Task: estimate the r2SCAN meta-GGA result for BaTiSeS2 in C2221.
Answer: formation energy -1.9 eV per atom